DFT results

crystal & system & theory & remark & result \\
\hline
anatase cell of 16 TiO$_{2}$ units in which vanadium replaces 1 of the titanium atoms and nitrogen replaces 1 of the oxygen atoms & lowest arrangement found, stress-free, space group Pm, the ideal anatase cell's axes a ≤ b, single domain at 0 K and fixed strain & r²SCAN+rVV10 with PBEsol's Born charges and ε∞ & this method missed its lab check & ⟨ε$_{s}$⟩ 46.4; static relative permittivity along the a axis 55.5; static permittivity ε$_{b}$ 55.3; total (ionic + electronic) dielectric constant in the c direction 28.3 \\
(Na, Nb) co-substituted perovskite CaTiO$_{3}$ (1 Na on Ca sites and 1 Nb on Ti sites per 8 formula units) & one quasi-random cell, stress-free, space group P1, pseudocubic axes a ≤ b ≤ c, single domain at 0 K and fixed strain & r²SCAN+rVV10 with PBEsol's Born charges and ε∞ & this method missed its lab check; the perovskite cell's tilts and polarity may come from its cation order; the cell is polar, so this may be a frozen ferroelectric's response; its force constants are noisier than usual; r2SCAN+rVV10 overestimates undoped CaTiO3's permittivity & ⟨ε$_{s}$⟩ 200; static relative permittivity along the a axis 168; static permittivity ε$_{b}$ 344; total (ionic + electronic) dielectric constant in the c direction 87.2 \\
Hf$_{0.5}$Zr$_{0.5}$O$_{2}$ in the tetragonal P42/nmc phase with 3.12% barium and 6.25% tantalum substitution on the cation sublattice & stress-free, one quasi-random Zr15Hf14Ta2BaO64 cell & r²SCAN+rVV10 & this method missed its lab check; the tetragonal cell is distorted, and is tetragonal only on average & mean static dielectric constant at fixed strain 37.7; lowest eigenvalue of the clamped static dielectric tensor 19.7; second-largest principal static permittivity at constant strain 43.3; highest principal static relative permittivity at constant strain 50.2 \\
SrTiO$_{3}$–SrZrO$_{3}$ perovskite superlattice with (110) orientation & 3 and 1 cation planes in turn, stress-free, space group P21, pseudocubic axes a ≤ b, single domain at 0 K and fixed strain & r²SCAN+rVV10 with PBEsol's Born charges and ε∞ & this method missed its lab check; the cell is polar, so this may be a frozen ferroelectric's response; omits the quantum motion that keeps real SrTiO3 non-polar & ⟨ε$_{s}$⟩ 84.9; static permittivity ε$_{⊥}$ perpendicular to the layers 87.1; static relative permittivity along the a axis 117; static permittivity ε$_{b}$ 99.9; total (ionic + electronic) dielectric constant in the c direction 38.3 \\
polar Pca2₁ phase of Hf$_{0.5}$Zr$_{0.5}$O$_{2}$ with 12.5 cat.% Ho and compensating vacancies on 3.12% of O sites & stress-free, one quasi-random Hf14Zr14Ho4O62 cell & DFT-LDA & - & mean static dielectric constant at fixed strain 24.9; static k value along the long a-axis at fixed strain 20.9; clamped static relative permittivity along b 24.9; static relative permittivity ε$_{r}$ along the polar c-axis at constant strain 28.8 \\
perovskite-structured PbTiO$_{3}$ & (110) film at -2% biaxial strain, space group Pm, pseudocubic axes a ≤ b, single domain at 0 K and fixed strain & DFT (PBEsol) & the same calculation in r2SCAN+rVV10 missed its lab check; the cell is polar, so this may be a frozen ferroelectric's response & ⟨ε$_{s}$⟩ 161; static dielectric constant ε$_{s}$ normal to the film plane 69.4; static relative permittivity along the a axis 152; static permittivity ε$_{b}$ 40.8; total (ionic + electronic) dielectric constant in the c direction 290 \\
Hf$_{0.5}$Zr$_{0.5}$O$_{2}$:La,W (6.25 and 3.12 cat%, respectively) in the monoclinic P21/c phase & stress-free, one quasi-random Zr15Hf14La2WO64 cell & DFT (PBEsol) & - & mean static dielectric constant at fixed strain 21.1; lowest eigenvalue of the clamped static dielectric tensor 17.0; second-largest principal static permittivity at constant strain 22.0; highest principal static relative permittivity at constant strain 24.4 \\
polar orthorhombic (Pca21) Hf0.5Zr0.5O2 with Al on 3.12% of the cation sites, Gd on 3.12% of the cation sites and compensating vacancies on 1.56% of the O sites & stress-free, one quasi-random Hf15Zr15AlGdO63 cell & HSE06 hybrid DFT & - & mean static dielectric constant at fixed strain 23.2; static k value along the long a-axis at fixed strain 19.2; clamped static relative permittivity along b 24.8; static relative permittivity ε$_{r}$ along the polar c-axis at constant strain 25.6 \\
ZrO$_{2}$ in the tetragonal P42/nmc phase with 6.25% calcium and 12.5% tantalum substitution on the cation sublattice & stress-free, one quasi-random Zr26Ta4Ca2O64 cell & r²SCAN+rVV10 & this method missed its lab check; the cell is held, and may deform if free; linear only in small fields; functionals disagree widely & mean static dielectric constant at fixed strain 63.5; lowest eigenvalue of the clamped static dielectric tensor 21.2; second-largest principal static permittivity at constant strain 64.9; highest principal static relative permittivity at constant strain 104.4 \\
HfO$_{2}$:Y,W (12.5 and 6.25 cat%, respectively) in the monoclinic P21/c phase & stress-free, one quasi-random Hf26Y4W2O64 cell & r2SCAN meta-GGA & - & mean static dielectric constant at fixed strain 19.1; lowest eigenvalue of the clamped static dielectric tensor 15.3; second-largest principal static permittivity at constant strain 20.1; highest principal static relative permittivity at constant strain 22.0 \\
tetragonal (P42/nmc) HfO2 with La on 6.25% of the cation sites and V on 6.25% of the cation sites & stress-free, one quasi-random Hf28La2V2O64 cell & DFT (PBEsol) & the same calculation in r2SCAN+rVV10 missed its lab check; the tetragonal cell is distorted, and is tetragonal only on average; the cell is held, and may deform if free; linear only in small fields & mean static dielectric constant at fixed strain 38.8; lowest eigenvalue of the clamped static dielectric tensor 25.4; second-largest principal static permittivity at constant strain 41.8; highest principal static relative permittivity at constant strain 49.3 \\
Y/P co-substituted anatase TiO$_{2}$ with 1 Y and 1 P on the Ti sublattice per 16 f.u. & lowest arrangement found, stress-free, space group Pm, the ideal anatase cell's axes a ≤ b, single domain at 0 K and fixed strain & DFT-LDA & the same calculation in r2SCAN+rVV10 missed its lab check; the cell is polar, so this may be a frozen ferroelectric's response & ⟨ε$_{s}$⟩ 43.6; static relative permittivity along the a axis 59.1; static permittivity ε$_{b}$ 48.8; total (ionic + electronic) dielectric constant in the c direction 23.0 \\
polar orthorhombic (Pca21) Hf$_{0.5}$Zr$_{0.5}$O$_{2}$ with Sn on 6.25% of the cation sites & (111) film at -2% biaxial strain, one quasi-random Hf15Zr15Sn2O64 cell & r²SCAN+rVV10 & not checked against measurements & mean static dielectric constant at fixed strain 21.4; static dielectric constant perpendicular to the film plane at constant strain 22.6; orientationally averaged ε$_{∞}$ 4.89; static k value along the long a-axis at fixed strain 18.8; clamped static relative permittivity along b 22.4; static relative permittivity ε$_{r}$ along the polar c-axis at constant strain 23.0 \\
perovskite SrHfO3 with 1 Mg for Hf and 1 W for Hf in 8 formula units & lowest arrangement found, stress-free, space group P-1, pseudocubic axes a ≤ b ≤ c, single domain at 0 K and fixed strain & r²SCAN+rVV10 with PBEsol's Born charges and ε∞ & this method missed its lab check & ⟨ε$_{s}$⟩ 34.6; static relative permittivity along the a axis 38.8; static permittivity ε$_{b}$ 36.8; total (ionic + electronic) dielectric constant in the c direction 28.3 \\
(Na, Ta) co-substituted perovskite CaTiO$_{3}$ (1 Na on Ca sites and 1 Ta on Ti sites per 8 formula units) & one quasi-random cell, stress-free, space group P1, pseudocubic axes a ≤ b ≤ c, single domain at 0 K and fixed strain & DFT (PBEsol) & the same calculation in r2SCAN+rVV10 missed its lab check; the perovskite cell's tilts and polarity may come from its cation order; a very soft mode makes the permittivity uncertain along one axis; the cell is polar, so this may be a frozen ferroelectric's response; r2SCAN+rVV10 overestimates undoped CaTiO3's permittivity & ⟨ε$_{s}$⟩ 239; static relative permittivity along the a axis 180; static permittivity ε$_{b}$ 458; total (ionic + electronic) dielectric constant in the c direction 78.0 \\
monoclinic Hf$_{0.75}$Zr$_{0.25}$O$_{2}$, space group P21/c, with Ge substituted on 6.25% of the cation sublattice & stress-free, one quasi-random Hf23Zr7Ge2O64 cell & DFT-LDA & - & mean static dielectric constant at fixed strain 18.0; lowest eigenvalue of the clamped static dielectric tensor 15.0; second-largest principal static permittivity at constant strain 18.5; highest principal static relative permittivity at constant strain 20.5 \\